Calculated properties

Re_Al in sapphire (aluminium oxide) (spin-polarized, total moment 1 μB at charge state -1 and 0 μB at charge state -2) was studied in DD-r2SCAN (remark: such values missed their lab check), where its emission FWHM at 0 K for hole capture in charge state -2 equals 0.71 eV.